Calculated properties

r²SCAN+U run on CrLiPO₄ in P2₁/m finished: cell volume per atom = 10.5 Å³ per atom
r²SCAN run on KZr4Se8 in R-3m finished: density ρ = 4.21 g/cm³, decomposition energy (negative if stable) = -8 meV atom⁻¹, crystal binding energy relative to isolated atoms = 5.00 eV per atom, D(EF) = 0.38 per eV per atom